Computed values

anatase TiO2 (I41/amd), interstitial H, in the lowest form on its migration path
functional: DFT-HSE06
remark: a rival form or path lies close; not checked against measurements
minimum eigenvalue of the elastic dipole tensor P(q = +1), electron chemical potential at the VBM (positive for a defect that expands the host): 2.4 eV
elastic dipole tensor, middle principal component, q = +1, E_F at VBM, positive if the defect expands the lattice: 3.7 eV
most positive principal value of the elastic dipole tensor for charge state +1, Fermi level pinned at the VBM (positive for an expansive defect): 4.9 eV

the reaction Ru(dmbd)(CO)3* + O* → Ru(CO)3* + CH3C(CH2)C(CH2)(CH3)O* on Ru(0001), dmbd: 2,3-dimethylbutadiene
functional: optB88-vdW//rev-vdW-DF2
remark: this method puts whole depositions too far uphill; a ligand is bound by another atom than usual
reaction energy with each species adsorbed separately: 0.88 eV